Calculated properties

Q: What does r²SCAN give for the (100) surface plane of Sc5AsSe4 (Immm) (remark: on (100), with the saddle 0.26 eV below the gas)?
A: The r2SCAN H2(g) dissociative chemisorption barrier is 0 eV.

Q: What does r²SCAN give for the (110) surface plane of Cu2GaTe3 (Cc) (remark: on the Te side of (110), nearest to Te)?
A: The r2SCAN H2(g) dissociative chemisorption barrier is 0.69 eV and the TS energy for H2 bond scission calculated with the r2SCAN meta-GGA is 0.69 eV.